{"compound": "AgPt₄Y", "space_group": "F4̄3m", "method": "PET-OMat-S (machine-learned potential)", "formation energy [eV atom⁻¹]": -0.74}